Calculated properties

Rb3RhClF5 (space group Cm, monoclinic) by r2SCAN (remark: doubtful) -> average electron effective mass 4.91 m_e
RbInS2 (space group R-3m, rhombohedral) by AK13 (remark: doubtful) -> average electron effective mass 0.65 m_e
MoReS4 (space group Pm), sheet, 1 layer by rev-vdW-DF2 -> average electron effective mass 1.19 m_e
Ag2CdSnTe2SSe (space group P1, triclinic) by mBJ -> average electron effective mass 0.14 m_e
TeSO4 (space group Ima2, orthorhombic) by PBEsol -> average electron effective mass 0.59 m_e
Tl2HgSnS4 (space group C2, monoclinic) by PBEsol (remark: doubtful) -> average electron effective mass 0.39 m_e
HgPtCl6 (space group C2/m) by r2SCAN+D3(BJ) (remark: doubtful) -> average electron effective mass 1.38 m_e
Mg2SeI2 (space group R-3m, rhombohedral) by rMS-RPBEl -> average electron effective mass 0.45 m_e
FeOsIn6 (space group Pmn21) by r2SCAN -> average electron effective mass 0.78 m_e
SnPb5O8 (space group P-1, triclinic) by rev-vdW-DF2 -> average electron effective mass 1.17 m_e
SiSbTe3 (space group R-3, rhombohedral) by rVV10 (remark: doubtful: the gap is so narrow that the bands may be inverted) -> average electron effective mass 0.09 m_e
Na2AgCl3 (space group I4/mmm, tetragonal) by r2SCAN -> average electron effective mass 0.40 m_e
W2Mo3S2Se8 (space group Cm, monoclinic) by rVV10 (remark: doubtful) -> average electron effective mass 0.67 m_e
CsICl6 (space group R-3m) by mBEEF (remark: doubtful) -> average electron effective mass 1.08 m_e
ZrPtSSe3 (space group Pm, monoclinic), 2D sheet, 1-layer-thick film by r2SCAN+D3(BJ) -> average electron effective mass 0.41 m_e
CdHgZn2S4 (space group I-4, tetragonal) by PBEsol -> average electron effective mass 0.11 m_e
Na5LiO6 (space group R32, rhombohedral) by r2SCAN -> average electron effective mass 0.62 m_e
MgPb7Se7S (space group Cm, monoclinic) by PBEsol -> average electron effective mass 0.17 m_e
Mg2Zn4Se4TeS (space group Cm, monoclinic) by vdW-DF3-opt2 -> average electron effective mass 0.13 m_e
Pb3S2Br2 (space group C2/m) by r2SCAN -> average electron effective mass 0.34 m_e
CsRb2K2LiBi2 (space group R-3m, rhombohedral) by AM05 (remark: doubtful: the gap is so narrow that the bands may be inverted) -> average electron effective mass 0.08 m_e
In4SeS3 (space group P1, triclinic) by LDA -> average electron effective mass 0.27 m_e
InGa2Sb3 (space group Cmc21, orthorhombic) by HISS -> average electron effective mass 0.04 m_e
KCdFBr2 (space group P21/m, monoclinic) by r2SCAN -> average electron effective mass 0.43 m_e
Sr2BiSbV2O10 (space group P1, triclinic) by PBEsol -> average electron effective mass 2.29 m_e
Li5AgV2S6Se2 (space group Cm) by r2SCAN -> average electron effective mass 2.47 m_e
ScIn3AlN5 (space group Imm2, orthorhombic) by PBEsol -> average electron effective mass 0.12 m_e
Cs2CuAuI6 (space group I4/mmm) by r2SCAN+D4 -> average electron effective mass 0.63 m_e
Ge2ZrF8 (space group C2/m) by HISS (remark: doubtful) -> average electron effective mass 1.40 m_e
Cd3SnAt8 (space group Pm, monoclinic) by HSE06 -> average electron effective mass 0.23 m_e
AlGa3P2As2 (space group P-1) by LDA -> average electron effective mass 0.20 m_e
Li4SiGeS6 (space group Cm) by PBEsol -> average electron effective mass 0.47 m_e